SiI3OCH3* on Si-terminated HfSi(210) (cell axes b < c < a)
functional: detailed balance with unit sticking on rev-vdW-DF2
remark: this method missed its lab check on binding energies; an adsorbate has partly split; some starts fell apart, so it may be short-lived
log10(k_d/s⁻¹) for desorption at 200 °C: -10.9
log10(k_d/s⁻¹) for desorption at 300 °C: -6.1
log10(k_d/s⁻¹) for desorption at 400 °C: -2.7

cubic Al2Pt [Fm-3m], S(i) migration, at rest S takes a site of Pt and pushes that atom out
functional: r2SCAN+rVV10 on rescaled r2SCAN geometries
remark: not checked against measurements; the lowest interstitial has a host atom off its site, which may take a high barrier to reach; in the undisturbed crystal it would dissolve less, bind to vacancies much more strongly and perhaps move faster
classical energy barrier to three-dimensional migration (no ZPE): 2.38 eV
activation energy for three-dimensional migration including r2SCAN zero-point energy: 2.39 eV

the gas-phase protolysis SiH2(CH3)(N(CH3)2) + H2 → SiH3N(CH3)2 + CH4
functional: transition-state theory with Eckart tunneling on PBE0-D3(BJ)//ωB97X-D3(BJ)
remark: the same calculation in ωB97M-V missed its lab check on rates
log10 k at 100 °C (high-pressure limit, k in cm³ molecule⁻¹ s⁻¹): -47.1
log10 k at 200 °C (high-pressure limit, k in cm³ molecule⁻¹ s⁻¹): -40.0
log10 k at 300 °C (high-pressure limit, k in cm³ molecule⁻¹ s⁻¹): -35.2
log10 k at 400 °C (high-pressure limit, k in cm³ molecule⁻¹ s⁻¹): -31.8

antipolar orthorhombic Pbca HfO2 with cation fractions of 12.5% yttrium and 6.25% molybdenum, stress-free, one quasi-random Hf26Y4Mo2O64 cell
functional: HSE06 on r2SCAN+rVV10 geometries
remark: not checked against measurements
ΔE_HOMO relative to the polar Pca2_1 phase, aligned at the anions: -0.07 eV
E_CBM − E_CBM(polar Pca21 phase), aligned at the anions: -0.07 eV

4H-SiC(0001), with one H on each top Si atom, after replacing 3.1 H per nm² by Cl, 0.98 nm² cell
functional: r2SCAN+rVV10
remark: on the hexagonally stacked one of this polytype's two terraces; this method missed its lab check on level shifts
HOMO level of the slab's upper half relative to vacuum: -6.80 eV
LUMO level of the upper half of the slab relative to vacuum: -3.72 eV

clean (110) facet of NiAl, ordered monolayer of C6H6O (R-OH → RO* + ½ H2, R = phenyl), 3.46 molecules per nm², 2 per cell
functional: optB88-vdW on rev-vdW-DF2 geometries
remark: not checked against measurements
per-molecule reaction energy ΔE_r (from the uncoated surface and gaseous reactant, ΔE_r < 0 favorable): -1.32 eV

interstitial hydrogen near the interface between amorphous Al2O3 and monolayer MoS2, 1.0 Å into the amorphous Al2O3 from interface 1, bonded to 1 O at charge +1, bonded to 1 S at charge -1
functional: HSE06+D3(BJ)
remark: one site in one model
net spin moment of the cell at charge +1: 0.00 μ_B
H–O bond length, the shortest bond of the H atom, in charge state +1: 0.966 angstrom
IAO charge of the H atom, charge state +1: 0.40 e

out-diffusion of O toward the Si-terminated hexagonal MoSi2(10-11) surface, 1.4 O atoms/nm², from its most stable site 2.15 to 4.3 Å deep to that up to 2.15 Å deep
functional: RPBE on rescaled rev-vdW-DF2 geometries
remark: not checked against measurements; not the effective barrier, as the route passes a lower minimum that would trap the atom
energy of the saddle point relative to the starting site, without zero-point energy: 0.41 eV